{"compound": "PtPd2Tl", "space_group": "P4/mmm", "method": "PBEsol", "formation energy per atom [eV atom⁻¹]": -0.14}
{"compound": "Fe2Mn2Pd3", "space_group": "Imm2", "method": "HSE06", "density of states N(E) averaged over approximately EF ± 0.2 eV [states/eV per atom]": 0.302, "spin polarisation near the Fermi level [%]": -27.44, "maximum site-projected spin moment [μB]": 3.870}
{"compound": "LaLiSSrTe2", "space_group": "Cmcm", "method": "r²SCAN", "reciprocal of the direction-averaged inverse hole effective mass [m_e]": 0.464}
{"compound": "HgIrLi2", "space_group": "I4/mmm", "method": "AM05", "remark": "doubtful", "average Fermi velocity [10⁵ m/s]": 6.148}